Calculated properties

the reaction CO$_{2}$* → CO* + O* on Rh(211) precovered with 9.4 CO per nm² (slab area 1.07 × 10⁻¹⁴ cm² per cell) was studied in optB88-vdW//rev-vdW-DF2 (remark: the same calculation in rev-vdW-DF2 missed its lab check on clean surfaces' barriers; it binds differently on the clean surface), where its change in transition-state energy from the clean surface, with both energies relative to the gas equals 1.19 eV.